- Ca2Pd3AuAl4 in P-4m2, tetragonal, point defect Na_Ca, 1 of 8 replaced: PBEsol near-Fermi-level density of states (DOS, window half-width ≈ 0.4 eV) 0.477 states/eV per atom
- TaNbI6Br2 in C2, monoclinic: rVV10 incompressibility 20 GPa
- Ru3CoAl4 in I4/mmm, tetragonal: r2SCAN+rVV10 computed E_gap 0.00 eV
- scheelite-type strontium tungsten oxide, point defect Ir_W, 1 of 4 replaced: PBE0 computed electronic gap between occupied and empty levels 2.542 eV, net spin magnetisation per cell 1 μB, largest on-site spin moment 0.338 μB
- ordered Si0.5Ge0.5 in Fmmm, orthorhombic, (010) face, H-terminated 14.3 Å slab: HSE06 nucleus-to-nucleus film thickness excluding hydrogen atoms 12.89 Å, closest contact distance among atoms other than hydrogen 2.357 Å
- TiNbSi2As2 in P4mm, tetragonal, vanadium incorporated on the Ti sublattice, 1 of 4 replaced: vdW-DF2 near-Fermi-level density of states (DOS, window half-width ≈ 0.4 eV) 0.306 states/eV per atom
- CsRb2MgBr5 in Immm, (100) surface, 10.5 Å film: r2SCAN IP 5.46 eV
- MgSc2SnO6 in P-3m1, trigonal: LDA (remark: doubtful) hole conductivity effective mass (directional harmonic mean) 1.803 mₑ
- WIr2Al in P4/mmm, tetragonal: PBEsol Θ_D (elastic) 433.1 K
- La3AuZn2 in P4/mmm, tetragonal, (110) face, 10.5 Å thin film: PBEsol near-Fermi-level density of states (DOS, window half-width ≈ 0.2 eV) 0.941 states/eV per atom
- CsLiMgS2 in C2/m, monoclinic, point defect Br_S (5-fold site), 1 of 12 replaced: HSE06 computed width of the largest electronic gap close to E_F 4.048 eV, computed electronic gap between occupied and empty levels 0.000 eV
- MgCd2ZnS4 in P-42m, tetragonal: PBEsol enthalpy of formation -0.86 eV per atom